When TlRuO4 (space group P1) is calculated with r2SCAN meta-GGA, the heat of formation is -0.9 eV/atom.
We ran r2SCAN+rVV10 on CrP2N4 (space group P2/c) and found that its heat of formation is -0.5 eV/atom.
We ran r2SCAN meta-GGA on V5O6 (space group P-1) and found that its heat of formation is -2.5 eV/atom.
When K3PbTi2(CN2)6 (space group R3) is calculated with r2SCAN meta-GGA, the heat of formation is -0.5 eV/atom.
When ZnNbF6 (space group P63/mmc) is calculated with r2SCAN meta-GGA, the heat of formation is -2.9 eV/atom.
We ran r2SCAN+D4 on S6O18 (space group R-3) and found that its heat of formation is -1.1 eV/atom. Experiment gives SO3 (α) a formation enthalpy of -105.09 kcal/mol (298 K).
We ran r2SCAN+rVV10 on Ti2RuO7 (space group P21/c) and found that its heat of formation is -2.4 eV/atom.
When CuZnGaS3 (space group I212121) is calculated with r2SCAN meta-GGA, the heat of formation is -0.8 eV/atom.